interstitial H in amorphous InGaZnO4 of low density (5.24 g/cm³), 168-atom sample no. 7, Fermi level at the conduction band minimum, against ½H2 | HISS (remark: a learned potential made the glass; not checked against measurements; includes a lasting rearrangement of the glass) | lowest formation energy over all sites for a hydroxyl next to two trapped electrons at charge -1 -1.18 eV